Crystal	Symmetry	Method	Result
monoclinic B₂NiPt₃	Pm	r2SCAN meta-GGA	mean Bader effective charge QB of Ni 0.28 e; mean Bader effective charge QB of Pt -0.29 e; mean Bader effective charge QB of B 0.30 e
tetragonal Ge₂PtRhSr	P4/nmm	r2SCAN meta-GGA	compression modulus 114 GPa